DFT results

Compound, Case, Theory, Remark, V_top − V_bottom (mean electrostatic potential at each layer's atoms) [mV]
"bilayer HfS2 (antiparallel, AbC AcB stacking)", "at -2% biaxial strain, sites lettered from the bottom, anions in capitals", HSE06 on r2SCAN+rVV10 geometries, not checked against measurements, 31.2